First-principles data

formula & symmetry & system & method & remark & result \\
\hline
N_O defect near the interface of SiO$_{2}$ with the polar faces of Al$_{0.25}$Ga$_{0.75}$N & - & 5.5 Å from the N-face Al$_{0.25}$Ga$_{0.75}$N (000-1) interface (interface 2) into the amorphous SiO$_{2}$, bonded to 2 Si & HISS & one site in one model; not converged with the cell's size; an unsure charge correction; the same calculation in HSE06 missed its lab check & Fermi level position above the Al$_{0.25}$Ga$_{0.75}$N VBM where the stable charge state changes between +3 and +2 0.62 eV \\
WC & P-6m2 & WC prototype, [10-10] compression, all other stresses zero & r2SCAN & - & lowest phonon frequency at 10% compressive strain (small-supercell wavevectors, translational modes excluded, negative if imaginary) 5.02 THz; lowest phonon frequency at 14% compressive strain (small-supercell wavevectors, translational modes excluded, negative if imaginary) 4.78 THz \\